First-principles data

With rev-vdW-DF2, we obtain for cubic perovskite AuCsBr3 a density of 6.02 g/cm³, an energy above competing phases of 31 meV/atom and a states at Fermi level of 0.20 per eV per atom. With r²SCAN with the coupling to phonons, we obtain for LaRhAs (I41md) (spin-orbit: if heavy) a Sommerfeld coefficient γ in r2SCAN, with any correction for spin-orbit coupling of 5.46 mJ/(mol K²). Calculations on NbSI3 (Pna21) with r²SCAN+D4, at 0 K, by one route yield a spontaneous polarisation of 25.7 μC/cm². Calculations on InZn2Ta3C (Fd-3m) with r2SCAN meta-GGA yield a volume of 15 Å³/atom. With r2SCAN meta-GGA, we obtain for the (213) surface of Zr6RuOs2 (I4/mcm) a surface energy of 1.9 J/m2. Calculations on strontium metaborate (C2) with r2SCAN meta-GGA yield a shear modulus of 38 GPa and a Young's modulus of 98 GPa. With r²SCAN+rVV10, we obtain for CdMgSb4 (P21) an energy of formation of -0.1 eV/atom. Calculations on WAs2Te2 (R3m) with r²SCAN+rVV10 yield a volume of 26 Å³/atom. With r²SCAN, with independent particles, we obtain for YCa3Si4 (Pmm2) a film's extinction coefficient k at 365 nm of 2.28 and a film's refractive index n at 365 nm of 2.97. Calculations on Au3Sc (I4/mmm) with r2SCAN meta-GGA yield a root-mean-square Fermi velocity of 6.74 10⁵ m/s, a plasma frequency along a of 5.46 eV, a plasma frequency along b of 5.46 eV and a plasma frequency along c of 4.56 eV. Calculations on Pd5Te4 (Pmm2) with r2SCAN meta-GGA yield an energy of formation of -0.3 eV/atom. With HSE06, on the structure from r²SCAN+U, we obtain for FeAuO2 (R-3m) an electronic permittivity in HSE06 of 8.60. With ensemble Monte Carlo (on r²SCAN's valleys corrected by HSE06), we obtain for AlIn3LiAs3Se2 (Imm2) (bands: hse06, direction: fastest, kelvin: 300, field: 100, length: 50) a mean velocity of electrons over their first 50 nm at 100 kV/cm of 4.34 10⁷ cm/s and an electron mobility along the field by Monte Carlo of 2400 cm²/(V s). Calculations on TcSnZnN3 (C222) with r2SCAN meta-GGA yield a largest atomic moment of 0.85 μB, a magnetisation of 0.00 T, a size of the spin polarisation at Fermi level of 9 % and a lead of parallel spins over the best other order of -53 meV per magnetic atom. Calculations on CaLaBC2 (I4mm) with r2SCAN meta-GGA yield a net moment of 0.0 μB/atom. Calculations on Mg2AsN3 (Cmc21) (temperature: 300) with HSE06 hybrid DFT yield a lattice thermal conductivity in its best direction at 300 K by the Boltzmann equation in HSE06 of 51.22 W/(m K), a mean lattice thermal conductivity with one isotope of each element at 300 K by the Boltzmann equation in HSE06 of 45.49 W/(m K), a share of the heat-carrying phonons' scattering that is by four-phonon collisions at 300 K by the Boltzmann equation in HSE06 of 2.3 %, a free path beyond which half of the heat is carried at 300 K by the Boltzmann equation in HSE06 of 142.4 nm, a lattice thermal conductivity along a at 300 K by the Boltzmann equation in HSE06 of 39.39 W/(m K) and a lattice thermal conductivity along b at 300 K by the Boltzmann equation in HSE06 of 42.07 W/(m K). With r2SCAN meta-GGA, we obtain for titanium sesquioxide (Immm) a shear modulus of 103 GPa and a Young's modulus of 260 GPa. Measurements on Ti2O3 (R-3c) find a shear modulus of 94.5 GPa. Calculations on manganese orthogermanate (Fd-3m) with r²SCAN+U yield a volume of 11 Å³/atom. Calculations on SbS (P-3m1) (temperature: 300) with a constant relaxation time in r²SCAN with spin-orbit coupling yield a Seebeck coefficient without doping at 300 K of -61 μV/K. With r²SCAN+rVV10, we obtain for Mo4Ba3O12 (Im-3m) a net moment of 0.0 μB/atom. Calculations on Sc3H2S2(10-11) (R-3m) with r2SCAN meta-GGA yield a surface energy of 1.1 J/m2. Calculations on Ag2Na4O (I4/mmm) with r2SCAN meta-GGA yield a volume of 18 Å³/atom. Calculations on Sn5SeS4 (Cmc21) (temperature: 600, bands: hse06, carriers: holes, doping: 19) with phonons at Γ and the response to a field (r²SCAN) yield a static permittivity, as AMSET was given it of 22.9 and a polar phonon's effective energy of 28 meV. With r2SCAN meta-GGA, we obtain for CrAlBeSe4 (Imma) a largest atomic moment of 2.87 μB, a magnetisation of 0.00 T and a lead of parallel spins over the best other order of -10 meV per magnetic atom. Calculations on Al2GaC (P63/mmc) with r2SCAN meta-GGA yield a calculated band gap of 0.0 eV. Calculations on the (210) surface of Zn2Ni3O8 (P4332) (no spin) with r²SCAN+U yield a surface energy of 1.4 J/m2. Calculations on wurtsalt ZnZrN2 (P3m1) (temperature: 300, grain: 20, mass of: N, mass: 4.0) with Boltzmann equation in r²SCAN, with N's mass set to 4 yield a mean lattice thermal conductivity at 300 K by the Boltzmann equation in r2SCAN, with one element's mass changed of 9.74 W/(m K), a lattice thermal conductivity in its best direction at 300 K by the Boltzmann equation in r2SCAN, with one element's mass changed of 10.57 W/(m K), a lattice thermal conductivity in its worst direction at 300 K by the Boltzmann equation in r2SCAN, with one element's mass changed of 8.09 W/(m K), a ratio of the best direction's lattice thermal conductivity to the worst's at 300 K by the Boltzmann equation in r2SCAN, with one element's mass changed of 1.31, a mean lattice thermal conductivity with one isotope of each element at 300 K by the Boltzmann equation in r2SCAN, with one element's mass changed of 10.15 W/(m K) and a mean width of the phonons, as a share of their frequency, at 300 K by the Boltzmann equation in r2SCAN, with one element's mass changed of 2.37 %. Calculations on Be8BaAs2P4 (I-4m2) with r²SCAN+rVV10 (remark: without scattering by electrons) yield a lattice thermal conductivity along a at 300 K by the Boltzmann equation in r2SCAN of 9.87 W/(m K), a lattice thermal conductivity along b at 300 K by the Boltzmann equation in r2SCAN of 9.87 W/(m K), a lattice thermal conductivity along c at 300 K by the Boltzmann equation in r2SCAN of 2.63 W/(m K), a mean lattice thermal conductivity with one isotope of each element at 300 K by the Boltzmann equation in r2SCAN of 7.47 W/(m K) and a lattice thermal conductivity in its best direction at 300 K by the Boltzmann equation in r2SCAN of 9.87 W/(m K). Calculations on AgHgZnInS4 (I-4) with r2SCAN meta-GGA yield an energy of formation of -0.6 eV/atom. Calculations on InBe2CuSe4 (I-42m) (wavelength: 470, thickness: 400, diameter: 20, bias: 0.8, gap: HSE06, bands: semilocal) with a photodiode's simulation (drift-diffusion, with HSE06's gap and AMSET on r²SCAN's bands) yield a photodiode bandwidth of 31.92 GHz, a quantum efficiency at 470 nm of 75 %, a bandwidth-efficiency product of 23.89 GHz and a saturation current density of 7013.0 A/cm². Calculations on TiZr6N6H2 (R-3m) with r2SCAN meta-GGA yield an energy of formation of -1.7 eV/atom. With Boltzmann equation in r²SCAN+U, we obtain for 3R-silver cobalt oxide (temperature: 300) a mean lattice thermal conductivity in r2SCAN+U at 300 K of 79.0 W/(m K), a lattice thermal conductivity in its worst direction at 300 K by the Boltzmann equation in r2SCAN+U of 41.99 W/(m K), a ratio of the best direction's lattice thermal conductivity to the worst's at 300 K by the Boltzmann equation in r2SCAN+U of 2.32, a mean width of the phonons, as a share of their frequency, at 300 K by the Boltzmann equation in r2SCAN+U of 0.40 % and a share of the lattice thermal conductivity that is tunnelling between modes at 300 K by the Boltzmann equation in r2SCAN+U of 0.08 %.